Simulation summary

1. monoclinic SnGeSSe [No. 6], neutral S on the Se site (SSe) (next to 2 Ge and 1 Sn), 32-atom cell, from the pure elements: r²SCAN+rVV10 ΔEf -0.19 eV
2. In2GaAlO6 [P-6m2], neutral Ga-on-In antisite, 30-atom cell: DFT (PBE) calculated largest spacing between adjacent energy levels near the Fermi level 1.507 eV, calculated electronic gap between occupied and empty levels 1.507 eV
3. C15 CaPd2 [No. 227], Pd-site Cd (CdPd), 1 in 16: MACE-MPA-0 (machine-learned potential) substitutional energy 0.07 eV
4. monoclinic HfTaTe4 [No. 10]: r²SCAN+rVV10 average DOS within approximately ±0.4 eV of the Fermi level 0.449 states/eV per atom
5. Ag3ClBr2 [P-3m1]: DFT (r2SCAN) calculated largest spacing between adjacent energy levels near the Fermi level 1.306 eV, calculated electronic gap between occupied and empty levels 1.306 eV
6. orthorhombic IrWO5 [No. 38], neutral W monovacancy (VW), 28-atom cell, from the pure elements: DFT (PBE) (remark: doubtful) ΔEf 8.54 eV
7. (110) tetragonal PtNiSi2 surface [No. 99], 6.9 Å film: DFT (PBEsol) mean nearest-neighbour (NN) spacing 2.352 Å, geometric slab thickness excluding atomic radii 4.725 Å, minimum nearest-neighbour distance 2.303 Å
8. orthorhombic potassium niobate, neutral O monovacancy (VO) (5-fold site), 30-atom cell, from the pure elements: DFT (r2SCAN) ΔEf 6.24 eV
9. stishovite (SiO2) [P42/mnm], (001) surface, 6.7 Å film: DFT (PBEsol) ionization potential (IP) 6.93 eV; vs experimental value: SiO2 (amorphous): ionisation energy 9.4 eV
10. monoclinic In4GaAs2Sb3 [No. 8]: PET-OMAD-S (machine-learned potential) E_form -0.13 eV atom⁻¹
11. (010) orthorhombic hafnium silicate surface [No. 65], 6.6 Å film: DFT (PBE) mean nearest-neighbour (NN) spacing 1.837 Å, geometric slab thickness excluding atomic radii 5.904 Å, minimum nearest-neighbour distance 1.736 Å
12. monoclinic Sb2SeTe2 [No. 6], freestanding sheet, 1 layer: PBE+D3(BJ) (remark: doubtful) ionization potential (IP) 5.08 eV
13. monoclinic SiGeCO6 [No. 3]: DFT (LDA) atomic volume 11.8 A^3/atom
14. (110) cubic Li3In surface [No. 225], 9.4 Å film: WC (remark: doubtful: it includes the strain energy of another functional's geometry) γ_surf 0.69 J/m^2
15. trigonal Co2Pd [No. 164]: DFT (PBE) atomic volume 12.6 A^3/atom
16. (110) B2 AlRu surface [No. 221], 8.5 Å film: RPBE (remark: doubtful: it includes the strain energy of another functional's geometry) γ_surf 2.08 J/m^2
17. monoclinic Sn3SSe5 [No. 8], freestanding sheet, 2 layers: PBEsol+D3 (remark: doubtful) CBM depth below vacuum 5.09 eV
18. rutile VO2 [P42/mnm], (100) surface, 11.5 Å film: DFT (PBE) net magnetization 0.33 Bohr magnetons per atom
19. orthorhombic Mg3SeTe2 [No. 44]: DFT (r2SCAN) calculated largest spacing between adjacent energy levels near the Fermi level 2.796 eV, calculated electronic gap between occupied and empty levels 2.796 eV
20. (010) monoclinic LiSrSbS3 surface [No. 14], 12.4 Å film: DFT (PBE) mean nearest-neighbour (NN) spacing 2.486 Å, geometric slab thickness excluding atomic radii 11.50 Å, minimum nearest-neighbour distance 2.321 Å
21. tetragonal Cd5S2Se2Te [No. 119], neutral Cd monovacancy (VCd) (next to 4 S), 30-atom cell: DFT (PBEsol) mean outward displacement of first-shell atoms from the defect site -0.032 Å, maximum host-atom displacement 0.191 Å
22. CoCrSi2 [P21], (001) surface, 9.0 Å film: DFT (PBEsol) work function φ 4.02 eV
23. IrPdGe [P4/nmm]: DFT (PBEsol) (remark: without LO-TO splitting) highest optical phonon frequency at Γ 285 cm-1
24. GaAlSbBi, thin film exposing the (11-20) face, about 9 Å thick (on the ordered crystal's own axes), with As for the outermost Bi: HSE06@PBE CBM depth below vacuum 3.79 eV
25. CdZnTe2 [P-4m2]: DFT (LDA) calculated largest spacing between adjacent energy levels near the Fermi level 0.844 eV, calculated electronic gap between occupied and empty levels 0.844 eV
26. orthorhombic Sn2SSe [No. 26], freestanding sheet, 1 layer: rev-vdW-DF2 directionally averaged hole effective mass (harmonic mean) 0.221 mₑ
27. (11-20) rhombohedral InGaAsSb surface [No. 160], 4.4 Å film: DFT (PBE) γ_surf 0.35 J/m^2
28. Ga4Te3Se [P3m1], neutral Ga-on-Te antisite (site 2 of 3), 32-atom cell, from the pure elements: vdW-DF (remark: doubtful: it includes the strain energy of another functional's geometry) ΔEf 1.72 eV
29. (010) PbCl2-type strontium fluoride surface, 7.5 Å film: PET-MAD-S 1.6+D3(BJ) (machine-learned potential) γ_surf 0.81 J/m^2; vs experimental value: SrF2 (fluorite, Fm-3m): surface energy 0.26 J/m² (controlled cleavage)
30. (100) orthorhombic HfNiSi2 surface [No. 31], 3.8 Å film: vdW-DF work function φ 4.27 eV
31. orthorhombic CdZnSnO4 [No. 74]: DFT (PBEsol) atomic volume 12.6 A^3/atom
32. tetragonal Sr4HfZr3O12 [No. 83]: SevenNet-0 (machine-learned potential) E_form -3.30 eV atom⁻¹